First-principles data

[PBEsol] Al2InN3 (P3m1, trigonal), -2% uniaxial strain along [0001]: volume = 11.9 Å³ per atom